Simulation summary

tetragonal Ga6PtY (space group P4/mmm) was studied in r2SCAN, where its ρλ product along the least favorable axis equals 25.3 ×10⁻¹⁶ Ω m².

Within r2SCAN, La3IrGa3 (space group C2/m) is found to have a ρλ product along the least favorable axis of 26.2 ×10⁻¹⁶ Ω m².

Within r2SCAN, monoclinic AgBaO3Y (space group P21/m) is found to have an electron effective mass m_n* (density of states) of 0.81 mₑ, a conduction band effective density of states N_c at 300 K of 1.8e+19 cm⁻³, an energy of the next conduction band above the lowest one of 0.70 eV, a hole mass of 3.1 mₑ, a m_dh* of 8.6 mₑ and a valence-band effective DOS at 300 K of 6.3e+20 cm⁻³.

Within HSE06, Mg2In2Te5 (space group P-3m1) is found to have a calculated smallest direct band-gap energy E_g,dir of 1.15 eV, a calculated E_g (with SOC) of 0.88 eV and a calculated direct gap E_g,dir with spin-orbit coupling included of 0.88 eV.